Computed values

PET-MAD-S 1.6 (machine-learned potential) gives BaSrSbF (space group P4/nmm) an enthalpy of formation of -2.27 eV/atom.
PBEsol predicts that Si5C3 (space group R3m) has an average volume per atom of 12.2 Å³/atom.
PBEsol gives ScPdGa (space group Cmcm, #63) a frequency of the lowest Γ-point optical mode (negative values denote imaginary frequencies) of 42.29 cm-1, an electron-phonon coupling constant λ of 0.412 and an electron mean free path at 300 K of 7.702 nm.
HISS predicts that IrAl5 (space group Pmmm, #47) (+2.4% (010) biaxial strain) (remark: without LO-TO splitting) has a highest-frequency Γ mode without LO–TO splitting of 406 cm-1.